First-principles data

Task: estimate the r2SCAN result for an In atom (bonded to 5 O; 3.90 Å from the defect) at interstitial H (charge -1; as H on metal; nearest metals In at 1.9 Å, In at 2.0 Å, Zn at 2.2 Å, Ga at 3.2 Å and Zn at 3.3 Å) in reduced-density amorphous InGaZnO₄ (ρ = 5.53 g cm⁻³) (remark: not checked against measurements; a learned potential made the glass; usually not the lowest form at this charge; without the cell's charged background, about 0.2 eV higher per unit of positive charge; with the core hole its sign may differ).
Answer: initial-state In 1s binding-energy shift (relative to its element's mean in the defect-free film) 0.09 eV and initial-state In 1s binding-energy shift (relative to the same atom without the defect) -0.10 eV